Simulation summary

## trigonal Cd<sub>5</sub>PbS<sub>3</sub>Se<sub>3</sub> in P3m1, in the Cd<sub>5</sub>HgS<sub>3</sub>Se<sub>3</sub> lattice
PBEsol+D3(BJ) results
hole effective mass m<sub>h</sub>* harmonically averaged over directions: 1.687 m_0

## tetragonal HfSiTi in P4/nmm
r2SCAN+rVV10 results
density of states within about 0.2 eV of the Fermi energy: 0.749 states/eV per atom

## Mn4CoPdNi2 in Cmmm, at 10 GPa
r²SCAN results
density of states within about 0.2 eV of the Fermi energy: 1.146 states/eV per atom
near-E<sub>F</sub> spin polarization: -8.94 %
max. atomic spin moment m<sub>s</sub>: 3.230 μ_B

## NiAs-type SV in P6<sub>3</sub>/mmc
r²SCAN results
density of states within about 0.2 eV of the Fermi energy: 0.757 states/eV per atom
mean Fermi speed: 3.579 10⁵ m/s

## tetragonal HgMgZr in P4/nmm
HSE06 results
remark: without LO-TO splitting
highest Γ-point phonon frequency: 224 1/cm

## In2Ga3P4As in Cm, -1% uniaxial strain along [100]
MACE-MPA-0 (machine-learned potential) results
volume: 23.5 Å^3/atom

## tetragonal FeIr<sub>4</sub>Ni<sub>4</sub> in I4/mmm
PET-OMat-S (machine-learned potential) results
volume: 12.7 Å^3/atom

## monoclinic Li<sub>2</sub>PbSn<sub>3</sub>Te<sub>6</sub> in C2/m
HSE06 results
density of states within about 0.4 eV of the Fermi energy: 0.320 states/eV per atom

## orthorhombic K<sub>2</sub>LiP in Cmcm
r²SCAN results
lowest optical phonon frequency at Γ (imaginary shown as negative): 78.04 1/cm

## Lu2Cr2C3 in C2/m
PBEsol results
remark: doubtful: the average over energy may be far from the value at the Fermi level itself, and can even change the other way
density of states within about 0.2 eV of the Fermi energy: 0.579 states/eV per atom

## HfZrCo2Pt2Zn2 in P-4m2, on the lattice of HfZrCo2Ni2Zn2
HSE06 results
calculated band-gap energy: 0.00 eV

## orthorhombic Cs<sub>2</sub>NiRh<sub>2</sub>S<sub>4</sub> in Cmme, (001) in-plane biaxial strain of -1.6%
PET-OMAD-S (machine-learned potential) results
volume: 23.6 Å^3/atom